Computed values

hybrid DFT (HSE06) predicts that VSn₂PtSe₈ [P3m1] has a largest spin moment on one atom of 1.548 μB.
PET-OMat-S (machine-learned potential) gives Sr₂PdAl [R3m] a bulk modulus of 37 GPa.
TM gives PtCoNi2Al4 [Amm2] a density of states within about 0.2 eV of the Fermi level of 0.464 states/eV per atom, a spin polarisation near the Fermi level of -17.65 % and a largest spin moment on one atom of 0.837 μB.
HSE12 gives LiAgC2 [P-6m2] a calculated smallest direct gap of 3.778 eV.
WC gives TiAsS₄ [P2/m] a calculated band gap of 0.00 eV.
MS0 gives BaTl2Se2O8 [R-3m] a calculated band gap of 3.86 eV.
BEEF-vdW gives TiTaCo₄Pt₂ [Pmm2] a formation energy of -0.40 eV per atom.
hybrid DFT (HSE06) gives InAl₂GaAs₂Bi₂ [Cm] a calculated band gap of 0.19 eV.
SevenNet-0 (machine-learned potential) gives Pt₇GeSi₆ [P4/mmm] (remark: doubtful: it relaxed to a cell whose proportions differ from the given one's by over 8%; without LO-TO splitting) a highest zone-center phonon of 305 cm⁻¹.
DFT (PBEsol) predicts that InGa6P3As4 [R3m] (+2% biaxial strain in the (0001) plane) has an electron effective mass of 0.04 electron masses.
PBEsol+DMFT gives ordered MnGa₀.₂Al₀.₈ [P4/mmm] a largest lasting moment of a d shell in the paramagnet of 2.608 μB and a largest instantaneous moment of a d shell of 3.011 μB.
MS0 predicts that Mn₂Co₄SiGe [P4/mmm] has a density of states within about 0.2 eV of the Fermi level of 0.315 states/eV per atom, a spin polarisation near the Fermi level of 99.99 % and a largest spin moment on one atom of 3.181 μB.
optB88-vdW gives AgCo₄Ni₃ [P3m1] ((0001) biaxial strain, ε = -0.75%) a density of states within about 0.2 eV of the Fermi level of 1.036 states/eV per atom, a spin polarisation near the Fermi level of -67.25 % and a largest spin moment on one atom of 1.641 μB.
DFT (r2SCAN) predicts that Ni₅B₂ [Cmmm] (in the ferromagnetic phase) has a magnetic moment of 0.25 μB per atom.
DFT-LDA predicts that Fe2WCSn [P4/mmm] (-2% biaxial strain in the (001) plane) has a calculated band gap of 0.00 eV.
PET-OMAD-S (machine-learned potential) gives W7Co6 [R-3m] (+2.4% biaxial strain in the (10-10) plane) a volume of 13.2 Å³ per atom.